DFT results

Crystal, Space group, System, Functional, Remark, Result
gaseous Ni(CH3)2, -, -, ωB97X-D3(BJ), a ground state's spin is unsure, dipole moment 1.39 D
Mo, Im-3m, "solute Bi on the (110) surface, unreconstructed, with the step along [1-11], on the vicinal (5 4 -1) surface with terraces 11.5 Å wide, one Bi per 8.1 Å of step, with Bi in place of a top-layer Mo atom at the step's foot", GGA-PBEsol, the guest largely left this site as it relaxed; converged only to about 0.04 eV, change in the work function from the clean surface's 0.02 eV